Formula & Space group & Functional & Remark & Magnetic moment per atom [μ_B/atom] \\
\hline
BaWON2 & Pc, monoclinic & r2SCAN meta-GGA & - & 0.00 \\
ilmenite-type MnSnO3 & - & r2SCAN+U & - & 0.00 \\
Rb4RaPu3O12 & Cm & r2SCAN+rVV10 & - & 0.00 \\
CdSeO3 & Pnma, orthorhombic & DFT (PBE) & - & 0.00 \\
ErRhGeH & Pnma, orthorhombic & r2SCAN meta-GGA & 4f moments left out & 0.00 \\
yttrium nickel antimonide (YNiSb2) & P4/nmm, tetragonal & r2SCAN meta-GGA & - & 0.00 \\
Ac-Cu-Sn compound AcCuSn & P63/mmc, hexagonal & r2SCAN meta-GGA & - & 0.00 \\
rhenium cobalt boride (ReCoB) & Pnma, orthorhombic & DFT (PBE) & - & 0.00 \\
tantalum thallium sulfide (TaTl8S) & P-3m1, trigonal & r2SCAN+rVV10 & - & 0.00 \\
magnesium mercury chloride (MgHg2Cl6) & C2/m, monoclinic & r2SCAN meta-GGA & - & 0.00 \\
Zr-Ti-Bi compound ZrTiBi & I4/mmm, tetragonal & r2SCAN meta-GGA & - & 0.00 \\
Ruddlesden-Popper Sr3Fe2O6 & - & HSE06 hybrid DFT & - & 0.00 \\
manganese oxide (Mn7O12) & C2/m, monoclinic & r2SCAN meta-GGA & - & 0.26 \\
Mg-Au compound Mg3Au & Pmmn, orthorhombic & r2SCAN meta-GGA & - & 0.00 \\
scandium ruthenium carbide (Sc3RuC4) & C2/m, monoclinic & DFT (PBE) & - & 0.00 \\
Tb-Mg-Ru compound Tb2Mg2Ru & I4/mmm, tetragonal & r2SCAN meta-GGA & 4f moments left out & 0.00 \\
gadolinium palladium oxide (GdPd2O4) & I41/a, tetragonal & r2SCAN meta-GGA & the magnetic order is undecided & 0.00 \\
potassium copper vanadium fluoride (KCuVF7) & C2/c, monoclinic & r2SCAN+U & - & 0.00 \\
cobalt iron vanadium oxide (CoFeVO5) & Pnma, orthorhombic & r2SCAN+U & - & 0.00 \\
Mn2OsSi & F-43m & r2SCAN meta-GGA & - & 0.50 \\
protactinium rhodium antimonide (Pa2RhSb4) & P-4m2, tetragonal & r2SCAN+rVV10 & - & 0.00 \\
thallium tin selenide (Tl4SnSe3) & I4/mcm, tetragonal & DFT (PBE) & - & 0.00 \\
barium samarium telluride (BaSm2Te4) & Pnma, orthorhombic & r2SCAN+rVV10 & 4f moments left out & 0.00 \\
sodium zirconium telluride (Na2ZrTe3) & C2/m, monoclinic & DFT (PBE) & - & 0.00 \\
MnAuIn & F-43m & r2SCAN meta-GGA & - & 1.37 \\
barium palladium oxide (Ba2PdO2) & I4/mmm, tetragonal & HSE06 hybrid DFT & - & 0.00 \\
barium silver lead selenide (BaAg2PbSe4) & I222, orthorhombic & r2SCAN meta-GGA & - & 0.00 \\
Cs2CoF4 & I4/mmm & r2SCAN meta-GGA & - & 0.00 \\
CsCoO2 & Fdd2 & r2SCAN+U & - & 0.00 \\
Rb3V2Cl7 & Cmmm & r2SCAN+rVV10 & - & 0.00 \\
BeFe2O4 & Fd-3m & r2SCAN+U & - & 1.43 \\
terbium silver telluride (TbAgTe2) & P-421m, tetragonal & r2SCAN+rVV10 & 4f moments left out & 0.00 \\